Simulation summary

[DFT-PBEsol] ScAg2Mg (space group Fm-3m): crystallographic density Dx = 6.427 g/cc, average nearest-neighbor distance = 2.881 Å, lattice parameter along the a axis = 6.654 Å, average distance from Mg to its 8 nearest neighbors = 2.881 Å
[rev-vdW-DF2] TaWSe4 (space group P-6m2): crystallographic density Dx = 8.831 g/cc, average nearest-neighbor distance = 2.575 Å, lattice parameter along the a axis = 3.376 Å, cell parameter along the c axis = 12.97 Å, average distance from Se to its 3 nearest neighbors = 2.575 Å [expt.: W0.50Ta0.50Se2 (alloy, CdCl2 type, R-3m): density 8.999 g/cm³ (powder, X-ray density)]
[DFT-PBEsol] orthorhombic ordered Hf₀.₅Ti₀.₅Si₀.₅Ge₀.₅ (space group Pmmm), (1+1) SL: crystallographic density Dx = 8.297 g/cc, average nearest-neighbor distance = 2.631 Å, lattice parameter along the a axis = 3.772 Å, b lattice parameter = 4.614 Å, cell parameter along the c axis = 7.522 Å, average distance from Ge to its 12 nearest neighbors = 2.874 Å
[DFT-PBE] orthorhombic La₄Sb₂F₄BrCl (space group Pmm2), (2+2) SL: crystallographic density Dx = 5.970 g/cc, average nearest-neighbor distance = 2.760 Å, lattice parameter along the a axis = 4.368 Å, b lattice parameter = 17.51 Å, cell parameter along the c axis = 7.204 Å, average distance from Cl to its 9 nearest neighbors = 3.146 Å
[DFT-PBE] monoclinic ordered Hf₀.₂₅Ti₀.₂₅Zr₀.₅N (space group Cm), (1+1) SL: crystallographic density Dx = 8.413 g/cc, average nearest-neighbor distance = 2.225 Å, lattice parameter along the a axis = 10.55 Å, b lattice parameter = 3.193 Å, cell parameter along the c axis = 5.531 Å, β (conventional cell) = 100.0 degrees
[DFT-PBEsol] hexagonal SnC (space group P6₃mc): crystallographic density Dx = 6.816 g/cc, average nearest-neighbor distance = 2.178 Å, lattice parameter along the a axis = 3.556 Å, cell parameter along the c axis = 11.63 Å, average distance from Sn to its 4 nearest neighbors = 2.179 Å
[DFT-PBE] trigonal ordered CuAl₀.₅In₀.₅O₂ (space group P3m1), (2+2) SL: crystallographic density Dx = 5.435 g/cc, average nearest-neighbor distance = 1.953 Å, lattice parameter along the a axis = 3.240 Å, cell parameter along the c axis = 22.37 Å, average distance from In to its 4 nearest neighbors = 2.246 Å, average distance from Al to its 4 nearest neighbors = 1.876 Å
[DFT-PBEsol] tetragonal AgNaTe (space group P4/nmm): crystallographic density Dx = 5.774 g/cc, average nearest-neighbor distance = 2.978 Å, lattice parameter along the a axis = 4.484 Å, cell parameter along the c axis = 7.394 Å, average distance from Te to its 9 nearest neighbors = 3.067 Å
[DFT-PBEsol] orthorhombic BiMg₂Li₂As (space group Pmm2), (3+3) SL: crystallographic density Dx = 4.818 g/cc, average nearest-neighbor distance = 2.723 Å, lattice parameter along the a axis = 4.053 Å, b lattice parameter = 12.54 Å, cell parameter along the c axis = 7.047 Å, average distance from As to its 9 nearest neighbors = 2.761 Å
[DFT-PBEsol] cubic Co₃Mn (space group Pm-3m) (remark: doubtful): crystallographic density Dx = 9.673 g/cc, average nearest-neighbor distance = 2.414 Å, lattice parameter along the a axis = 3.414 Å, average distance from Mn to its 12 nearest neighbors = 2.414 Å
[DFT-PBE] orthorhombic NiPdPtCo (space group Pmmm): crystallographic density Dx = 12.99 g/cc, average nearest-neighbor distance = 2.637 Å, lattice parameter along the a axis = 3.636 Å, b lattice parameter = 3.819 Å, cell parameter along the c axis = 3.858 Å, average distance from Co to its 12 nearest neighbors = 2.667 Å
[DFT-PBEsol] monoclinic Ni₄PtPdFe₂ (space group Pm), (2+2) SL: crystallographic density Dx = 11.34 g/cc, average nearest-neighbor distance = 2.499 Å, lattice parameter along the a axis = 7.224 Å, b lattice parameter = 3.604 Å, cell parameter along the c axis = 7.286 Å, β (conventional cell) = 90.01 degrees
[DFT-r2SCAN] CuAu-ordered GaAs₀.₅P₀.₅, (1+1) SL: crystallographic density Dx = 4.747 g/cc, average nearest-neighbor distance = 2.393 Å, lattice parameter along the a axis = 3.929 Å, cell parameter along the c axis = 5.559 Å, average distance from P to its 4 nearest neighbors = 2.379 Å, average distance from As to its 4 nearest neighbors = 2.434 Å
[DFT-PBE] TiSnSi2Ge4 (space group P2221), 2 + 2 superlattice: crystallographic density Dx = 4.346 g/cc, average nearest-neighbor distance = 2.477 Å, lattice parameter along the a axis = 6.152 Å, b lattice parameter = 11.24 Å, cell parameter along the c axis = 5.674 Å, average distance from Sn to its 4 nearest neighbors = 2.695 Å
[DFT-PBEsol] tetragonal PbAg (space group P4/mmm), (3+3) SL: crystallographic density Dx = 11.38 g/cc, average nearest-neighbor distance = 3.005 Å, lattice parameter along the a axis = 3.431 Å, cell parameter along the c axis = 11.72 Å, average distance from Pb to its 12 nearest neighbors = 3.377 Å, average distance from Ag to its 12 nearest neighbors = 3.042 Å
[DFT-PBE] hexagonal NbHfN₂ (space group P-6m2): crystallographic density Dx = 11.09 g/cc, average nearest-neighbor distance = 2.232 Å, lattice parameter along the a axis = 3.051 Å, cell parameter along the c axis = 5.560 Å, average distance from Hf to its 6 nearest neighbors = 2.268 Å